At the PBEsol level, Zn substituting for Ti at the (113) twin boundary in C54 TiSi2 (1.4 solutes/nm², a < b < c setting) (remark: not checked against measurements) shows a lowest segregation energy relative to the same kind of site in bulk TiSi2 (negative if bound) of -1.64 eV.